1. INT3 of Al-As bond cleavage in the Al(OH)2(H2O)-AsH2 cluster model of AlAs by H3PO4 in aqueous solution, 3 further explicit waters, etchant at 1 mol/L, a path on which the metal first binds the new group; at this point: with the bond whole and a new group other than water on the metal: B3LYP-D4/C-PCM Al–As_LG distance (LG: leaving group) 2.789 angstrom